First-principles data

Crystal & Symmetry & Case & Method & Remark & ΔE$_f$ [eV] \\
\hline
TaCuAl$_2$ & P4/mmm & neutral copper antisite on the aluminum site (Cu$_{Al}$), 32-atom supercell, elemental reference states & DFT-LDA & doubtful: it includes the strain energy of another functional's geometry & 0.6 \\
NaGeCl$_3$ & R3c & neutral chlorine vacancy (V$_{Cl}$), 30-atom supercell, elemental reference states & mBEEF & doubtful: it includes the strain energy of another functional's geometry & 3.2 \\
LaPd$_2$Al$_2$ & P4/nmm & neutral lanthanum antisite on the aluminum site (La$_{Al}$) (4-fold site), 30-atom supercell, elemental reference states & HSE06 hybrid DFT & doubtful: it includes the strain energy of another functional's geometry & 1.4 \\
Ag$_{15}$In$_4$Sn & P4/mmm & neutral indium vacancy (V$_{In}$) (site 2 of 2), 40-atom supercell, elemental reference states & r²SCAN+rVV10 & - & 1.0 \\
Cd2Zn4S3Se3 & Pm & neutral S vacancy (site 2 of 3), 24-atom cell, from the pure elements & r2SCAN meta-GGA & - & 3.5 \\
W$_2$RuCuAl$_4$ & Pmm2 & neutral aluminum vacancy (V$_{Al}$) (next to 6 Al, 2 Ru and 4 W), 32-atom supercell, elemental reference states & HSE06 hybrid DFT & doubtful: it includes the strain energy of another functional's geometry & 2.8 \\
TiPt3Se8 & P-3m1 & neutral Ti-on-Pt antisite (site 2 of 2), 36-atom cell, from the pure elements & HSE06+D3(BJ) & doubtful: it includes the strain energy of another functional's geometry & -1.8 \\
TiMo$_3$S$_6$Se$_2$ & Pmm2 & neutral sulfur antisite on the selenium site (S$_{Se}$), 24-atom supercell, elemental reference states & PET-OMAD-S (machine-learned potential) & doubtful: it includes the strain energy of another functional's geometry & -0.3 \\
HfTi2GeO8 & Pm & neutral Ge interstitial, 24-atom cell, from the pure elements & DFT (PBEsol) & - & 1.7 \\
Ba3SrAu4 & Im-3m & neutral Sr-on-Ba antisite, 32-atom cell, from the pure elements & OFR2 & doubtful: it includes the strain energy of another functional's geometry & 0.1 \\
Sc2In2GaN5 & R3m & neutral N vacancy (site 3 of 5), 30-atom cell, from the pure elements & MACE-MPA-0 (machine-learned potential) & - & 2.1 \\
Sc$_3$Pt$_4$In & R$\bar{3}$m & neutral indium vacancy (V$_{In}$), 32-atom supercell, elemental reference states & r2SCAN meta-GGA & doubtful & 2.0 \\